1. IrRu₆ (space group R3̄m): DFT-r2SCAN volume 14 Å³ per atom
2. SnSi7C3Ge5 (space group R3m): DFT-r2SCAN unit-cell edge length a 3.678 Å, unit-cell parameter c 72.74 Å, density ρ 4.178 g/cm^3, ⟨d_NN⟩ 2.138 Å, shortest Si–neighbor distance in the first coordination shell 1.889 Å, longest center-to-vertex distance in the Si coordination polyhedron 2.376 Å